First-principles data

crystal	space group	system	experiment	functional	remark	result
In2SeS	P-3m1	sheet, 3 layers	-	vdW-DF-cx	-	theoretical E_g (direct) 0.964 eV
chloromagnesite (magnesium chloride)	-	neutral oxygen interstitial defect, under +2% of biaxial strain in the (0001) plane, 36-atom cell, Cl-rich	-	PBE+D3(BJ)	-	energy of formation 0.47 eV
Ge5SiAsP5	Cm, monoclinic	2D form, 1 layer	-	HSE06@PBE	doubtful	electron affinity 3.74 eV
Ca3As2O8	R-3m, rhombohedral	-	Ca3As2O8 (R3c): formation enthalpy -3330.5 kJ/mol (298 K)	PBEsol	-	formation energy -2.27 eV/atom
LiSrAl2InP4	P-42m	-	-	PET-OMat-S (machine-learned potential)	-	Θ_D (elastic) 240.5 K
B4N3P	Cm, monoclinic	-	-	PBE	-	theoretical band gap E_g 1.24 eV
α-HAlO2(010)	-	4.3 Å film	-	PBEsol	-	ionisation energy 8.47 eV
hexagonal lithium phosphide(11-20)	P63/mmc, hexagonal	10.6 Å film	-	PBE+D3	-	ionisation energy 4.29 eV
CuO	P42/mmc	(101) surface, 7.6 Å film	-	PBEsol	-	average DOS within approximately ±0.2 eV of the Fermi level 0.691 states/eV per atom
RuWO5	Amm2, orthorhombic	under +0.75% of biaxial strain in the (100) plane (on the ordered crystal's own axes)	-	PBEsol	-	cell length a 3.724 Å; lattice parameter b 3.933 Å; unit-cell edge length c 12.37 Å
ZnN2O6	Pa-3, cubic	indium-for-zinc substitution, 1 in 4	-	PBE	-	total spin moment per cell 1 Bohr magnetons; largest single-site spin moment (m_max) 0.086 Bohr magnetons
Ti3Se4Te2	P-3m1, trigonal	arsenic-for-tellurium substitution, 1 in 8	-	PBE+D3(BJ)	-	average DOS within approximately ±0.4 eV of the Fermi level 0.409 states/eV per atom